Simulation summary

| crystal | space group | theory | formation enthalpy [eV per atom] |
|---|---|---|---|
| Sc20Si12C | P2/m | r²SCAN | -0.82 |
| Sr2Rh4GaSn3 | P-4m2 | r²SCAN | -0.68 |
| PdGa6Ge2 | P-62m | r²SCAN | -0.01 |
| BiPdF6 | Fm-3m | r²SCAN | -1.95 |
| Ag1 Pb2 S5 U1 | Cmc21, #36 | r²SCAN+rVV10 | -0.92 |
| Br1 Mn1 O3 Sr2 | P4/nmm, #129 | r²SCAN+U+rVV10 | -2.66 |
| Ba1 Bi2 Cu1 Pt1 | P21/m, #11 | r²SCAN+rVV10 | -0.56 |
| Bi1 I8 Mn2 | C2/m, #12 | r²SCAN+U+rVV10 | -0.53 |
| B1 P2 Zr6 | P-62m, #189 | r²SCAN | -0.96 |
| Ga3 Ir2 Sc2 | C2/m, #12 | r²SCAN | -0.84 |
| Ca3Pd2Si2 | Pbcm | r²SCAN | -0.79 |
| F6 Hg1 V1 | R-3, #148 | r²SCAN | -2.56 |
| Li4Pa3PuSe8 | R-3m | r²SCAN | -1.57 |
| RbPaCl14 | P1 | r²SCAN+rVV10 | -1.12 |
| Ac1 Pu1 Se2 | R-3m, #166 | r²SCAN+rVV10 | -2.03 |
| Rb4YPu3O12 | I4/mmm | r²SCAN | -2.74 |
| C16H18O6 | P-1, #2 | r²SCAN+rVV10 | -0.35 |
| Ca2Zn4AlGe3 | P-4m2 | r²SCAN | -0.39 |
| Pa1 Rb3 Se6 Sr2 | C2/m, #12 | r²SCAN+rVV10 | -1.88 |
| Br1 Sr1 Te1 Tl1 | R3m, #160 | r²SCAN+rVV10 | -1.50 |
| Au1 Nb1 Zr6 | I4/mmm, #139 | r²SCAN | -0.09 |
| Ca1 Ga3 Zn2 | Immm, #71 | r²SCAN | -0.24 |
| Ni1 Pt2 | P-3m1, #164 | r²SCAN | -0.14 |
| La1 Te2 Y1 | R3m, #160 | r²SCAN+rVV10 | -1.66 |